Computed values

amorphous oxide of In and Zn in the atomic ratio 1:1, O atom (bonded to 1 In and 3 Zn; 2.89 Å from the defect) at an O vacancy (charge +2; the missing O was bonded to 1 In and 3 Zn; nearest metals Zn at 2.3 Å, Zn at 2.3 Å, Zn at 2.5 Å, In at 2.5 Å and Zn at 3.0 Å) by LAK on r2SCAN geometries (remark: such values missed their lab check; a learned potential made the glass) → electric quadrupole coupling constant C_Q of the O-17 nucleus 2.09 MHz
amorphous In-Zn oxide (In:Zn = 1:3), O atom (bonded to 1 In and 3 Zn at 1.91 to 2.15 Å), defect-free, quenched sample 1 by HSE06 on r2SCAN geometries (remark: such values missed their lab check; a learned potential made the glass) → electric quadrupole coupling constant C_Q of the O-17 nucleus 2.85 MHz
an isolated pair of neutral Sr and Cd atoms, lowest electronic state found, spin-unrestricted by scalar-relativistic CCSD(T) (remark: unlike r2SCAN's) → 2M_S at R = 2.4 Å 0.00, 2M_S at R = 2.6 Å 0.00
ordered Hf₀.₅Zr₀.₅O₂ [Pc, #7], Pt replacing Hf, net spin 1 μB at charge -1 and 0 μB at charge -2, in a metastable form at charge -2 by HSE06 → total mass-weighted distortion ΔQ (-1/-2) 4.04 amu^½ Å, peak atomic displacement for the -1/-2 charge-state pair 0.63 Å
aqueous [Ru(C6H5O7)(OH)(H2O)2]⁻, octahedral, doublet, ligand bound by 1 alcohol O and 2 carboxyl O, protonated at carboxyl O; ligand, in any protonation state: citrate by ωB97M-V/SMD//B3LYP-D4 with no outer waters → energy of the highest occupied molecular orbital -8.427 eV, E_LUMO (possibly a diffuse state) 0.094 eV, solvation free energy (continuum model) -361.5 kJ mol⁻¹, dipole moment about the center of mass 15.68 D
silver grain-boundary diffusion along the CSL Σ5 (310)[001] symmetric tilt boundary in face-centred cubic gold by RPBE (remark: the same calculation in r2SCAN missed its lab check) → vacancy-mediated migration barrier of substitutional Ag on Au sites along [001], as an Ag–vacancy pair 0.48 eV
β-Si₃N₄(0001) with 6.0 NH₂/nm² and 6.0 NH/nm², band of the rock of CH2 bonded to C and Si (mixed with the bend of NH bonded to two Si; rock of CH2 bonded to two C; the lower in wavenumber of 2 such; one mode per cell) at the reacting site after the step N-H* + Si(nPr)Cl3 → N-Si(nPr)Cl2* + HCl, 1.5 nm² cell by r2SCAN+rVV10 (remark: the product may have lower forms; less sure, as it couples to atoms that were held) → assigned motion's contribution to the vibrational band 42 %
N₂ adsorbed on NH-precovered Ru(0001) with 9.8 NH per nm², 1.02 nm² cell by r2SCAN+rVV10//rev-vdW-DF2 (remark: the same calculation in rev-vdW-DF2 missed its lab check on clean surfaces; the layer rearranges into a higher form than its reference, and a lower one may exist) → E_ads (negative if bound) -0.58 eV, change in adsorption energy relative to the clean surface (positive = weaker binding) 0.26 eV
underdense amorphous InGaZnO₄ of density 4.75 g/cm³, Ga atom (neighbours O at 1.82, 1.83, 1.86 and 1.92 Å; nearest metal In at 2.97 Å; 4.2 Å from the defect) at an O vacancy (charge +1; the missing O was bonded to 1 In, 1 Ga and 1 Zn; nearest metals In at 1.7 Å, Zn at 1.9 Å, Ga at 2.7 Å, Zn at 2.9 Å and Zn at 3.6 Å) by r2SCAN (remark: not checked against measurements; a learned potential made the glass; this method's Ga and In couplings were 30 to 70% too small in two measured radicals; the isotropic part lacks core polarization; this form is never the stable one in HSE06) → A_iso(⁶⁹Ga) 86.3 MHz, principal value of A(⁶⁹Ga) with the smallest magnitude 82.5 MHz, ⁶⁹Ga hyperfine principal value (intermediate in magnitude) 82.8 MHz, ⁶⁹Ga hyperfine principal value (largest in magnitude) 93.5 MHz
AlMe2(OiPr) adsorbed on Si(100)-(2×1), with one F on each dimer atom, coverage 0.85 per nm², intact by r2SCAN+rVV10 (remark: not checked against measurements; counts from the monomer, though the vapour can be largely dimers; at best metastable, as a reacted form is lower in r2SCAN+rVV10) → adsorption energy E_ads (negative = exothermic) -1.29 eV
the gas-phase dissociative electron attachment e⁻ + SnH3Cl → SnH3⁻ + Cl by CCSD(T)//ωB97X-D3(BJ) (remark: not checked against measurements) → thermochemical threshold E_th(0 K) 2.05 eV
a free-standing (001) film of 6 cation layers cut from polar orthorhombic (Pca21) HfO2, polar axis c, with 2 × (O added as a peroxide) on each face per 26 Å² cell, faces named by its polarization as cut by r2SCAN+rVV10 (remark: not checked against measurements; the film left that phase as it relaxed, and what it became depends on the search) → mean bond length of peroxide O bound to 2 cations (at the polarization's negative face) 2.13 Å, mean Bader charge of peroxide O bound to 2 cations (at the polarization's negative face) -0.69 e
4H-SiC [P63mc], F on C's site next to N on C's site, in its lowest form at each charge by DD-r2SCAN (remark: not checked against measurements) → (0/1-) level relative to the valence band maximum 3.16 eV, d(E_T − E_V)/dp, 0/-1 level 4 meV/GPa, pressure coefficient of the depth of the (0/-1) charge transition level below the conduction band edge -1 meV/GPa
gas-phase dissociative ionization e⁻ + MgMe2 → MgMe + CH3⁺ + 2 e⁻ by CCSD(T)//ωB97X-D3(BJ) (remark: not checked against measurements) → thermochemical threshold E_th(0 K) 12.56 eV
aqueous Si-N acid hydrolysis of Si(OH)₃-NHSiH₃ (SiN cluster model) with H₃O⁺, 3 further explicit waters, etchant at 1 mol/L, associative path by ωB97M-V/SMD//B3LYP-D4 (remark: this method missed its lab check; in ωB97M-V/SMD it lies below a neighboring minimum, so is no barrier from that side) → TS2 free energy referenced to the free reactants (H-transfer step, T = 25 °C) 29.9 kJ mol⁻¹
(0001) face of bare cobalt, ordered monolayer of the carboxylic acid C9H18O2 (R-COOH → RCOO* + ½ H2, R = octyl) by optB88-vdW on rev-vdW-DF2 geometries (remark: this kind of calculation missed its lab check) → surface density that minimises the energy per adsorbed molecule (3.81, 4.76 and 5.44 compared) 4.76 molecules/nm²